First-principles data

Calculations on orthorhombic Pb$_{2}$HfSnO$_{6}$ [Pmm2] (+3.6% biaxial strain in the (001) plane) with AM05 yield a calculated smallest direct gap of 2.057 eV.